Calculations on SnPb3CGe3 (space group Amm2) with LAK yield a density of states within about 0.4 eV of the Fermi level of 0.228 states/eV per atom.

Calculations on a HgZn2Se3(100) slab (space group Imm2, No. 44) (8.2 Å film) with PBE+D3(BJ) yield an electron affinity of 4.2 eV.

With PBE0, we obtain for ScGaO3 (space group R3c, No. 161) a calculated band gap of 6.4 eV.

Calculations on the (100) surface of Nb2WMo2 (space group C2/m) (19.5 Å film) with revPBE (remark: doubtful: it includes the strain energy of another functional's geometry) yield a surface energy of 2.6 J/m2.

Calculations on the (11-20) surface of Al2PAs (space group R3m) (5.9 Å film) with DFT (LDA) (remark: doubtful: it includes the strain energy of another functional's geometry) yield a surface energy of 1.0 J/m2.

With hybrid DFT (HSE06), we obtain for a freestanding sheet of W3Se5S (remark: doubtful) an ionization potential of 5.5 eV.

Calculations on a (001)-oriented surface of MgGeO3 (magnesium metagermanate) (space group C2/m, No. 12) (11.5 Å film) with DFT (PBE) yield a mean distance to the nearest neighbour of 1.809 Å, a distance between the film's outermost nuclei of 10.40 Å and a shortest distance between two atoms of 1.716 Å.

With GFN1-xTB (tight binding), we obtain for a neutral vacant Si site (Va_Si) (next to 2 C) in Si3C (space group P-4m2, No. 115) (32-atom cell) a density of states within about 0.4 eV of the Fermi level of 0.252 states/eV per atom.

Calculations on CoNi2SiGe5 (space group Imm2, No. 44) with DFT (PBE) yield a formation energy of -0.2 eV/atom.

Calculations on an ordered Sn0.5Si0.5O2(010) slab (space group Cmmm, No. 65) (13.0 Å film) with HSE06@PBE yield a calculated band gap of 3.1 eV.

Calculations on an AlInO3(10-10) slab (space group P63/mmc, No. 194) (11.3 Å film) with PET-OMAD-S+D3(BJ) (machine-learned potential) yield a surface energy of 1.5 J/m2.

With DFT (PBEsol), we obtain for the (110) surface of SiTe2 (space group I-42d) (11.1 Å film) an ionization potential of 5.5 eV.